GaAl₆P₄As₃ [R3m, no. 160] by evGW0@r2SCAN → calculated smallest direct gap 2.894 eV
BaZn2As2 [P-3m1], -1% biaxial strain in the (0001) plane by DFT (r2SCAN) → calculated smallest direct gap 0.714 eV
Rn [Im3̄m, no. 229] by HSE06+D3 → calculated smallest direct gap 6.066 eV
C₁₈H₁₂Br₄ [P1̄, no. 2], (001) plane strained biaxially by +2.4% by M06-HF → calculated smallest direct gap 6.796 eV
C12H14N4O6Zn [P-1] by DSH → calculated smallest direct gap 6.257 eV
K₄ZnAsP [R3m, no. 160] by DFT-PBEsol → calculated smallest direct gap 0.943 eV
C₃H₅N₃O₈ [Cmc2₁, no. 36] by mTASK → calculated smallest direct gap 4.829 eV
MgCd3Hf4N8 [C2], on the lattice of MgZn3Hf4N8 by hybrid DFT (HSE06) → calculated smallest direct gap 3.366 eV